First-principles data

[r2SCAN] AgCu3Al6 (P3m1): mass per unit volume = 5.002 g cm⁻³, mean nearest-neighbour distance = 2.476 angstrom, lattice constant a = 4.154 angstrom, cell length c = 10.22 angstrom, mean distance d_avg of the 11 nearest atoms from the Ag site = 2.720 angstrom
[PBEsol] YPd2Al3 (P6/mmm): incompressibility = 124 GPa